Simulation summary

* ScCo6SiP3 (P-6m2): r²SCAN net magnetization 0.00 Bohr magnetons per atom
* monoclinic B8 Hg6 O15 (#15): r²SCAN+rVV10 calculated direct band gap 3.39 eV